Simulation summary

With LAK on r2SCAN geometries, we obtain for an O atom (bonded to 2 Ga and 1 Zn at 1.86 to 1.96 Å) in low-density a-InGaZnO₄ (ρ = 5.53 g/cm³) (undefected host, quenched structure no. 6) (remark: such values missed their lab check; a learned potential made the glass) a ¹⁷O quadrupole coupling C_Q (eQV_zz/h) of 5.71 MHz.
With r2SCAN meta-GGA, we obtain for an O atom (bonded to 2 In and 2 Zn; to 2 In, 1 Ga and 1 Zn without the defect; 3.80 Å from the defect) at an O vacancy holding one H (charge +1; as H on metal; the missing O was bonded to 2 In, 1 Ga and 1 Zn; nearest metals In at 2.1 Å, Ga at 2.1 Å, In at 2.2 Å, Zn at 2.4 Å and Zn at 3.4 Å) in amorphous In-Ga-Zn-O (In:Ga:Zn = 4:1:1) (remark: such values missed their lab check; a learned potential made the glass) a ¹⁷O quadrupole coupling C_Q (eQV_zz/h) of 2.90 MHz and a quadrupolar asymmetry of 0.40.
With HSE06 on r2SCAN geometries, we obtain for an O atom (bonded to 2 In and 1 Zn at 2.02 to 2.14 Å) in amorphous In-Ga-Zn oxide (In:Ga:Zn = 4:2:3) (defect-free, quenched sample 2) (remark: such values missed their lab check; a learned potential made the glass) a ¹⁷O quadrupole coupling C_Q (eQV_zz/h) of 3.29 MHz.
With LAK on r2SCAN geometries, we obtain for an O atom (bonded to 3 In; 2.83 Å from the defect) at interstitial H (charge -1; as a hydroxyl; nearest metals Zn at 2.5 Å, In at 2.6 Å, In at 2.7 Å, In at 3.4 Å and In at 3.6 Å) in amorphous In-Ga-Zn-O (In:Ga:Zn = 10:1:1) (remark: such values missed their lab check; a learned potential made the glass; it may ionize in a larger cell; metals trap two of the electrons, and in HSE06 such forms are almost never as stable as charge +1; includes a lasting rearrangement of the glass) a ¹⁷O quadrupole coupling C_Q (eQV_zz/h) of 2.78 MHz.
With LAK on r2SCAN geometries, we obtain for an O atom (bonded to 4 In at 2.04 to 2.48 Å) in am-In₂O₃ (undefected host, quenched structure no. 2) (remark: such values missed their lab check; a learned potential made the glass) a ¹⁷O quadrupole coupling C_Q (eQV_zz/h) of 3.46 MHz.
Calculations on an O atom (bonded to 1 Ga and 2 Zn; to 2 Ga and 2 Zn without the defect; 2.51 Å from the defect) at an O vacancy holding one H (charge -1; as H on metal; the missing O was bonded to 2 Ga and 2 Zn; nearest metals Ga at 1.1 Å, Ga at 1.7 Å, Zn at 2.5 Å, Ga at 3.2 Å and Zn at 3.4 Å) in amorphous gallium zinc oxide with an atomic Ga:Zn ratio of 2:1 with r2SCAN meta-GGA (remark: such values missed their lab check; a learned potential made the glass; metals trap two of the electrons, and in HSE06 such forms are almost never as stable as charge +1; includes a lasting rearrangement of the glass) yield a ¹⁷O quadrupole coupling C_Q (eQV_zz/h) of 4.46 MHz and a quadrupolar asymmetry of 0.88.
With HSE06 on r2SCAN geometries, we obtain for an O atom (bonded to 1 In and 2 Ga; 3.05 Å from the defect) at an O vacancy holding two H (charge +2; as one H on metal and a hydroxyl; the missing O was bonded to 1 In, 1 Ga and 2 Zn; nearest metals In at 2.0 Å, Zn at 2.2 Å, Zn at 2.4 Å, Ga at 2.6 Å and Zn at 3.5 Å) in amorphous In-Ga-Zn-O (In:Ga:Zn = 1:1:2) (remark: such values missed their lab check; a learned potential made the glass; includes a lasting rearrangement of the glass) a ¹⁷O quadrupole coupling C_Q (eQV_zz/h) of 6.05 MHz.
With HSE06 on r2SCAN geometries, we obtain for an O atom (bonded to 1 Ga and 3 Zn; 2.88 Å from the defect) at an O vacancy holding one H (charge +1; as H on metal; the missing O was bonded to 2 Ga and 1 Zn; nearest metals Ga at 1.8 Å, Zn at 1.9 Å, Zn at 2.5 Å, Ga at 3.2 Å and Zn at 3.6 Å) in amorphous gallium zinc oxide with an atomic Ga:Zn ratio of 1:2 (remark: such values missed their lab check; a learned potential made the glass; includes a lasting rearrangement of the glass) a ¹⁷O quadrupole coupling C_Q (eQV_zz/h) of 3.68 MHz.